Q: What does r²SCAN+D4 give for TaSi2P4 (space group R3m, rhombohedral)?
A: The magnetization M is 0.00 μB per atom.